Computed values

RPBE predicts that an iodine interstitial (I_i) in nickel in No. 225 (FM, other low-energy site, I-for-Ni kick-out, I bonded to 12 Ni, Ni sublattice locally displaced, 0.36 Å from the nearest undistorted Ni site) has a lowest of the three local vibrational mode energies of I (host atoms fixed) of 16 meV, an intermediate ħω of the three localized I modes in a rigid host lattice of 17 meV and a ħω_max of the three I modes (fixed host) of 25 meV.
r2SCAN gives an iodine interstitial (I_i) in titanium disilicide in No. 63 (lowest-energy site, I kicks out Si and occupies its site, I coordinated by 6 Ti and 9 Si, host Si displaced off-lattice) a lowest of the three local vibrational mode energies of I (host atoms fixed) of 18 meV, an intermediate ħω of the three localized I modes in a rigid host lattice of 19 meV and a ħω_max of the three I modes (fixed host) of 21 meV.